First-principles data

When the [Hg(C₂H₄NO₂)(OH)(H₂O)] species in an aqueous medium (distorted seesaw, singlet, ligand bound by 1 amine N and 1 carboxyl O; ligand, in any protonation state: glycinate) is calculated with B3LYP-D4/C-PCM with no outer waters, the O–H distance for the bond involving the most positive hydrogen atom is 0.970 Å, the ZPE is 276.6 kJ/mol and the coordination number of mercury is 4. We ran r2SCAN on cleavage along a (100) plane doped with Mo at Ti sites in TiN (space group Fm3̄m) (areal density of Mo 2.79 per nm² (1 every 4 planar primitive cells), neutral cell, cleaved between layers 2.12 Å apart with Ti and N outermost on each face, Mo on the surface after separation and relaxation) and found that its work function (of the face with Mo) is 2.90 eV. We ran G0W0@ωB97X-D3(BJ)//ωB97X-D3(BJ) on gaseous Zr(NMe2)3 (name: tris(dimethylamido)zirconium) (remark: not checked against measurements) and found that its ionisation energy of occupied level 1, counted from the highest, degenerate levels grouped is 5.4 eV, its ionisation energy of occupied level 2, counted from the highest, degenerate levels grouped is 7.9 eV, its ionisation energy of occupied level 3, counted from the highest, degenerate levels grouped is 8.4 eV, its ionisation energy of occupied level 4, counted from the highest, degenerate levels grouped is 10.9 eV, its ionisation energy of occupied level 5, counted from the highest, degenerate levels grouped is 12.7 eV and its ionisation energy of occupied level 6, counted from the highest, degenerate levels grouped is 13.0 eV. When a bilayer of α-In2Se3-type In2Te3 (fourfold side down) on α-In2Se3-type In2Te3 (fourfold side up) midway between AcBbA BaAcB and AcBbA CbBaC stacking (stacking notation starts at the bottom, capitals mark anions) is calculated with LDA (remark: not checked against measurements), the energy relative to AcBbA BaAcB stacking is 21.55 meV per unit cell and the distance from the top atomic plane of the lower layer to the bottom atomic plane of the upper layer is 3.264 Å.